Computed values

compound & space group & case & theory & surface formation energy [J/m^2] \\
\hline
(101)-oriented Th2Ge surface & I4/mcm, tetragonal & t_film = 11.6 Å & GGA-PBEsol & 1.45 \\